Simulation summary

[r²SCAN] cubic antiperovskite InMn3N, (111) facet: γ_surf = 1.22 J m-2
[r²SCAN] Sc3SnC (Pm-3m), (110) surface: γ_surf = 1.77 J m-2
[r2SCAN+D4] ikunolite (Bi4S3), (0001) facet: γ_surf = 0.16 J m-2
[r²SCAN] Mg4HgSe5 (R3m), (11-23) surface: γ_surf = 0.53 J m-2
[r²SCAN] Au3In5La2 (Cmc2_1), (041) facet: γ_surf = 0.90 J m-2
[r²SCAN] Zn2Sn2Sb3P (C2), (111) surface: γ_surf = 0.54 J m-2
[GGA-PBEsol] Cd2CuInS4 (I-42m), (111) facet (remark: may be polar): γ_surf = 0.62 J m-2
[r²SCAN] CuPr2Si (P2_1/m), (20-1) facet: γ_surf = 0.86 J m-2
[r²SCAN] Ag3LiMg (P2_1/m), (010) facet: γ_surf = 0.85 J m-2
[r²SCAN] ScHfSn (P63/mmc), (10-12) surface: γ_surf = 1.37 J m-2
[r2SCAN+rVV10] C2F4 (P21/c), (100) surface: γ_surf = 0.12 J m-2
[r²SCAN] GaMnNi3 (Cmmm), (100) facet: γ_surf = 2.08 J m-2
[r2SCAN+rVV10] Hf2N3Sc (P-3m1), (10-12) facet: γ_surf = 1.93 J m-2
[r2SCAN+rVV10] F4IRb (I4/mcm), (112) facet: γ_surf = 0.23 J m-2
[r²SCAN] Na2Pd2Sb (C2/c), (11-1) surface: γ_surf = 0.64 J m-2
[r²SCAN] TiGaGe (Cmcm), (010) surface: γ_surf = 1.13 J m-2
[r²SCAN] Rh2Y (Fd-3m), (100) facet: γ_surf = 1.88 J m-2
[r²SCAN] KCa2LaF8 (I4/mmm), (111) surface: γ_surf = 0.51 J m-2
[r²SCAN] ZrRh6Ge4 (P-6m2), (21-31) surface: γ_surf = 1.75 J m-2
[r2SCAN+rVV10] Ge2Te3 (R-3m), (0001) facet: γ_surf = 0.18 J m-2
[r²SCAN] Sc3NS3 (Pnma), (100) surface: γ_surf = 0.41 J m-2
[r²SCAN] ScHf2Ga3 (Imm2), (116) surface: γ_surf = 1.58 J m-2
[r²SCAN] Pd2SiTm (Pnma), (111) facet: γ_surf = 1.56 J m-2
[r²SCAN] Nb4MoMn (P4/mmm), (111) surface, no spin: γ_surf = 2.69 J m-2